- TaRuN [P4/nmm]: TPSS (remark: doubtful: it includes the strain energy of another functional's geometry) formation energy from the elements -0.6 eV/atom
- ScInGaN3 [P3m1]: GW (G0W0@PBE) calculated lowest direct band-gap energy E_dir 2.543 eV
- delafossite LaCuO2 [R-3m]: DFT-HSE06 calculated lowest direct band-gap energy E_dir 4.176 eV
- L12 TaCo₃ [Pm-3m], +1% uniaxial deformation along [001]: PET-OMat-S (machine-learned potential) energy relative to the unstrained structure 0.716 meV/atom, uniaxial stress σ (positive in tension) 1.944 GPa